First-principles data

Compound  Symmetry  Method  ΔHf [eV atom⁻¹]
Ni3TlGeS2  R-3m, no. 166  r²SCAN+rVV10  -0.30
Cs2PdP2  Cmcm  DFT (r2SCAN)  -0.66
V2H  C2/m  DFT (PBE)  -0.14
NiMnSe2  Pmma  DFT (r2SCAN)  -0.60